## tetragonal (P42/nmc) HfO2 doped with 6.25 at.% Si (cation basis), in-plane lattice fixed to the polar phase's (111) plane at +1% biaxial strain, most stable orientation of this phase, one Hf30Si2O64 special quasirandom structure
r2SCAN+rVV10 results
remark: not checked against measurements; the tetragonal cell is distorted, and is tetragonal only on average
shortest edge of the pseudocubic cell: 5.006 Å
middle edge of the pseudocubic cell: 5.091 Å
longest edge of the pseudocubic cell: 5.186 Å

## P42/nmc-phase Hf0.5Zr0.5O2 whose cation sites are 9.38% Mn and whose O sites are 4.69% vacant, the vacancies compensating the dopant, zero pressure, one Zr15Hf14Mn3O61 SQS
DFT-r2SCAN results
remark: not checked against measurements; the tetragonal cell is distorted, and is tetragonal only on average; an electronic state is unsure
shortest edge of the pseudocubic cell: 5.109 Å
middle edge of the pseudocubic cell: 5.116 Å
longest edge of the pseudocubic cell: 5.118 Å

## tetragonal (P42/nmc) HfO2 with Sc on 12.5% of the cation sites and compensating vacancies on 3.12% of the O sites, clamped to the polar phase's (001) plane at -2% biaxial strain, in its own lowest orientation, one quasi-random Hf28Sc4O62 cell
DFT-r2SCAN results
remark: not checked against measurements; the tetragonal cell is distorted, and is tetragonal only on average
shortest edge of the pseudocubic cell: 4.940 Å
middle edge of the pseudocubic cell: 5.116 Å
longest edge of the pseudocubic cell: 5.178 Å

## vacancy-compensated Ca-doped Pca2₁ Hf0.5Zr0.5O2, Ca on 3.12% of cation sites and vacancies on 1.56% of O sites, in-plane lattice fixed to the polar phase's (001) plane at +3% biaxial strain, most stable orientation of this phase, one Zr16Hf15CaO63 special quasirandom structure
DFT-PBEsol results
remark: not checked against measurements
shortest edge of the pseudocubic cell: 4.949 Å
middle edge of the pseudocubic cell: 5.190 Å
longest edge of the pseudocubic cell: 5.402 Å

## tetragonal (P42/nmc) Hf0.5Zr0.5O2 doped with 12.5 at.% Ti (cation basis), zero pressure, one Hf14Zr14Ti4O64 SQS
r2SCAN+rVV10 results
remark: not checked against measurements; the tetragonal cell is distorted, and is tetragonal only on average
shortest edge of the pseudocubic cell: 5.044 Å
middle edge of the pseudocubic cell: 5.047 Å
longest edge of the pseudocubic cell: 5.226 Å

## monoclinic P21/c ZrO2 co-doped with La (12.5%) and Ta (12.5%) on the cation sublattice, zero pressure, one Zr24La4Ta4O64 SQS
r2SCAN+rVV10 results
remark: not checked against measurements
shortest edge of the pseudocubic cell: 5.167 Å
middle edge of the pseudocubic cell: 5.280 Å
longest edge of the pseudocubic cell: 5.300 Å

## tetragonal (P42/nmc) HfO2 with Mg on 6.25% of the cation sites and compensating vacancies on 3.12% of the O sites, clamped to the polar phase's (001) plane at +2% biaxial strain, in its own lowest orientation, one quasi-random Hf30Mg2O62 cell
r2SCAN+rVV10 results
remark: not checked against measurements; the tetragonal cell is distorted, and is tetragonal only on average
shortest edge of the pseudocubic cell: 5.011 Å
middle edge of the pseudocubic cell: 5.124 Å
longest edge of the pseudocubic cell: 5.308 Å

## O-deficient, La-doped monoclinic Hf0.5Zr0.5O2 (P21/c), 6.25% of cation sites holding La and 1.56% of O sites empty for charge neutrality, in-plane lattice fixed to the polar phase's (001) plane at +3% biaxial strain, most stable orientation of this phase, one Hf15Zr15La2O63 special quasirandom structure
DFT-r2SCAN results
remark: not checked against measurements
shortest edge of the pseudocubic cell: 5.137 Å
middle edge of the pseudocubic cell: 5.230 Å
longest edge of the pseudocubic cell: 5.457 Å

## non-polar orthorhombic (Pbcn) HfO2 with Zr on 50% of the cation sites, stress-free, one quasi-random Hf16Zr16O64 cell
DFT (LDA) results
shortest edge of the pseudocubic cell: 4.941 Å
middle edge of the pseudocubic cell: 5.136 Å
longest edge of the pseudocubic cell: 5.596 Å

## tetragonal (P42/nmc) ZrO2 with Ga on 6.25% of the cation sites and V on 6.25% of the cation sites, stress-free, one quasi-random Zr28Ga2V2O64 cell
DFT-PBEsol results
remark: not checked against measurements; the tetragonal cell is distorted, and is tetragonal only on average
shortest edge of the pseudocubic cell: 5.062 Å
middle edge of the pseudocubic cell: 5.079 Å
longest edge of the pseudocubic cell: 5.201 Å

## monoclinic ZrO2 of space group P21/c doped with Al (12.5% of cation sites) and Ge (6.25% of cation sites), compensated by vacancies on 3.12% of O sites, zero pressure, one Zr26Al4Ge2O62 SQS
DFT-r2SCAN results
remark: not checked against measurements
shortest edge of the pseudocubic cell: 5.115 Å
middle edge of the pseudocubic cell: 5.122 Å
longest edge of the pseudocubic cell: 5.319 Å

## tetragonal (P42/nmc) Hf0.5Zr0.5O2 with Y on 6.25% of the cation sites and compensating vacancies on 1.56% of the O sites, clamped to the polar phase's (111) plane at +2% biaxial strain, in its own lowest orientation, one quasi-random Hf15Zr15Y2O63 cell
DFT-PBEsol results
remark: not checked against measurements; the tetragonal cell is distorted, and is tetragonal only on average
shortest edge of the pseudocubic cell: 5.099 Å
middle edge of the pseudocubic cell: 5.120 Å
longest edge of the pseudocubic cell: 5.214 Å

## P42/nmc tetragonal modification of Hf0.5Zr0.5O2, in-plane lattice fixed to the polar phase's (101) plane at +3% biaxial strain, most stable orientation of this phase, one Hf16Zr16O64 special quasirandom structure
DFT-PBEsol results
remark: not checked against measurements; the tetragonal cell is distorted, and is tetragonal only on average
shortest edge of the pseudocubic cell: 5.046 Å
middle edge of the pseudocubic cell: 5.185 Å
longest edge of the pseudocubic cell: 5.194 Å

## monoclinic (P21/c) ZrO2 with Zn on 3.12% of the cation sites and W on 3.12% of the cation sites, stress-free, one quasi-random Zr30ZnWO64 cell
DFT (LDA) results
remark: not checked against measurements
shortest edge of the pseudocubic cell: 5.074 Å
middle edge of the pseudocubic cell: 5.169 Å
longest edge of the pseudocubic cell: 5.230 Å

## antipolar orthorhombic Pbca ZrO2 with a chromium cation fraction of 6.25% and a compensating oxygen-vacancy concentration of 1.56% of O sites, zero pressure, one Zr30Cr2O63 SQS
DFT-r2SCAN results
remark: not checked against measurements
shortest edge of the pseudocubic cell: 5.043 Å
middle edge of the pseudocubic cell: 5.083 Å
longest edge of the pseudocubic cell: 5.243 Å

## O-deficient, Bi-doped monoclinic HfO2 (P21/c), 6.25% of cation sites holding Bi and 1.56% of O sites empty for charge neutrality, zero pressure, one Hf30Bi2O63 SQS
DFT-r2SCAN results
remark: not checked against measurements
shortest edge of the pseudocubic cell: 5.130 Å
middle edge of the pseudocubic cell: 5.220 Å
longest edge of the pseudocubic cell: 5.309 Å

## antipolar orthorhombic Hf0.5Zr0.5O2 (space group Pbca) in which gallium and scandium substitute for 6.25% and 6.25% of the cations, respectively, and 3.12% of the oxygen sites are left empty to compensate, zero pressure, one Hf14Zr14Ga2Sc2O62 SQS
DFT (LDA) results
remark: not checked against measurements
shortest edge of the pseudocubic cell: 4.977 Å
middle edge of the pseudocubic cell: 5.009 Å
longest edge of the pseudocubic cell: 5.143 Å

## non-polar orthorhombic (Pbcn) HfO2 with Sn on 37.5% of the cation sites, stress-free, one quasi-random Hf20Sn12O64 cell
DFT-r2SCAN results
remark: not checked against measurements
shortest edge of the pseudocubic cell: 4.863 Å
middle edge of the pseudocubic cell: 5.216 Å
longest edge of the pseudocubic cell: 5.731 Å

## tetragonal (P42/nmc) HfO2 with Gd on 6.25% of the cation sites, Sc on 6.25% of the cation sites and compensating vacancies on 3.12% of the O sites, stress-free, one quasi-random Hf28Gd2Sc2O62 cell
DFT-r2SCAN results
remark: not checked against measurements; the tetragonal cell is distorted, and is tetragonal only on average
shortest edge of the pseudocubic cell: 5.107 Å
middle edge of the pseudocubic cell: 5.111 Å
longest edge of the pseudocubic cell: 5.145 Å

## antipolar orthorhombic (Pbca) HfO2 with Y on 3.12% of the cation sites, Sc on 3.12% of the cation sites and compensating vacancies on 1.56% of the O sites, stress-free, one quasi-random Hf30YScO63 cell
DFT (LDA) results
remark: not checked against measurements
shortest edge of the pseudocubic cell: 4.960 Å
middle edge of the pseudocubic cell: 5.022 Å
longest edge of the pseudocubic cell: 5.180 Å

## O-deficient, Sr-doped monoclinic Hf0.5Zr0.5O2 (P21/c), 9.38% of cation sites holding Sr and 4.69% of O sites empty for charge neutrality, zero pressure, one Zr15Hf14Sr3O61 SQS
r2SCAN+rVV10 results
remark: not checked against measurements
shortest edge of the pseudocubic cell: 5.155 Å
middle edge of the pseudocubic cell: 5.209 Å
longest edge of the pseudocubic cell: 5.304 Å

## polar orthorhombic (Pca21) Hf0.5Zr0.5O2 with Al on 6.25% of the cation sites and compensating vacancies on 1.56% of the O sites, clamped to the polar phase's (001) plane at +3% biaxial strain, in its own lowest orientation, one quasi-random Hf15Zr15Al2O63 cell
DFT (LDA) results
remark: not checked against measurements
shortest edge of the pseudocubic cell: 4.880 Å
middle edge of the pseudocubic cell: 5.127 Å
longest edge of the pseudocubic cell: 5.334 Å

## layer-doped antipolar Pbca HfO2 (12.5% Si on a cation basis, filling in turn neighboring cation planes whose normal is the polar phase's b axis), fully relaxed Hf28Si4O64 supercell
r2SCAN+rVV10 results
remark: not checked against measurements
shortest edge of the pseudocubic cell: 4.939 Å
middle edge of the pseudocubic cell: 5.050 Å
longest edge of the pseudocubic cell: 5.163 Å

## tetragonal (P42/nmc) Hf0.5Zr0.5O2 with Al on 12.5% of the cation sites, Si on 6.25% of the cation sites and compensating vacancies on 3.12% of the O sites, stress-free, one quasi-random Hf13Zr13Al4Si2O62 cell
DFT-HSE06 results
remark: not checked against measurements; the tetragonal cell is distorted, and is tetragonal only on average
shortest edge of the pseudocubic cell: 5.006 Å
middle edge of the pseudocubic cell: 5.052 Å
longest edge of the pseudocubic cell: 5.221 Å

## O-deficient, Ba-doped monoclinic Hf0.5Zr0.5O2 (P21/c), 3.12% of cation sites holding Ba and 1.56% of O sites empty for charge neutrality, in-plane lattice fixed to the polar phase's (001) plane at +1% biaxial strain, most stable orientation of this phase, one Zr16Hf15BaO63 special quasirandom structure
r2SCAN+rVV10 results
remark: not checked against measurements
shortest edge of the pseudocubic cell: 5.093 Å
middle edge of the pseudocubic cell: 5.234 Å
longest edge of the pseudocubic cell: 5.325 Å

## monoclinic Hf0.5Zr0.5O2 of space group P21/c doped with Gd (6.25% of cation sites) and Si (3.12% of cation sites), compensated by vacancies on 1.56% of O sites, zero pressure, one Zr15Hf14Gd2SiO63 SQS
DFT-PBEsol results
remark: not checked against measurements
shortest edge of the pseudocubic cell: 5.146 Å
middle edge of the pseudocubic cell: 5.211 Å
longest edge of the pseudocubic cell: 5.306 Å

## Ca:Hf0.5Zr0.5O2, monoclinic P21/c, with Ca on 3.12% of cation sites, compensating V_O on 1.56% and uncompensated V_O on 1.56% of O sites, zero pressure, one Zr16Hf15CaO62 SQS
DFT-PBEsol results
remark: not checked against measurements
shortest edge of the pseudocubic cell: 5.121 Å
middle edge of the pseudocubic cell: 5.194 Å
longest edge of the pseudocubic cell: 5.291 Å

## polar orthorhombic (Pca21) ZrO2 with Sc on 6.25% of the cation sites and compensating vacancies on 1.56% of the O sites, clamped to the polar phase's (111) plane at 0% biaxial strain, in its own lowest orientation, one quasi-random Zr30Sc2O63 cell
DFT-r2SCAN results
remark: not checked against measurements
shortest edge of the pseudocubic cell: 5.076 Å
middle edge of the pseudocubic cell: 5.106 Å
longest edge of the pseudocubic cell: 5.274 Å

## antipolar orthorhombic Pbca ZrO2 with cation fractions of 12.5% indium and 12.5% tantalum, zero pressure, one Zr24In4Ta4O64 SQS
r2SCAN+rVV10 results
remark: not checked against measurements
shortest edge of the pseudocubic cell: 5.017 Å
middle edge of the pseudocubic cell: 5.075 Å
longest edge of the pseudocubic cell: 5.242 Å

## Hf0.5Zr0.5O2 in the orthorhombic Pbcn structure with 6.25% In and 6.25% Ta substitution on the cation sublattice, zero pressure, one Hf14Zr14In2Ta2O64 SQS
r2SCAN+rVV10 results
remark: not checked against measurements
shortest edge of the pseudocubic cell: 4.934 Å
middle edge of the pseudocubic cell: 5.205 Å
longest edge of the pseudocubic cell: 5.705 Å

## antipolar orthorhombic Pbca HfO2, epitaxially strained to the (011) plane of the polar phase at -3% biaxial strain, in its own lowest-energy orientation
DFT-PBEsol results
remark: not checked against measurements
shortest edge of the pseudocubic cell: 5.002 Å
middle edge of the pseudocubic cell: 5.033 Å
longest edge of the pseudocubic cell: 5.071 Å

## tetragonal (P42/nmc) Hf0.5Zr0.5O2 with P on 12.5% of the cation sites and compensating vacancies on 3.12% of the cation sites, stress-free, one quasi-random Zr14Hf13P4O64 cell
DFT-PBEsol results
remark: not checked against measurements; the tetragonal cell is distorted, and is tetragonal only on average
shortest edge of the pseudocubic cell: 5.024 Å
middle edge of the pseudocubic cell: 5.030 Å
longest edge of the pseudocubic cell: 5.266 Å